Crystal & Symmetry & System & Theory & Result \\
\hline
monoclinic Al1 As4 Ga1 In3 P1 & C2, No. 5 & - & PET-MAD-S 1.6 (machine-learned potential) & volume 25.6 Å³ per atom \\
monoclinic Al3 Ca2 Ga5 & P2, No. 3 & - & PBEsol & volume 20.0 Å³ per atom \\
tetragonal Ba1 Sb2 Zn1 & P4/nmm, No. 129 & +2.4% biaxial strain in the (001) plane & r2SCAN & energy relative to the unstrained cell 9.203 meV/atom; mean in-plane stress, positive in tension 1.970 GPa \\
rhombohedral Al2 C5 Mo2 Ru1 & R3m, No. 160 & - & SCAN+rVV10 & density of states within about 0.2 eV of the Fermi level 0.627 states/eV per atom \\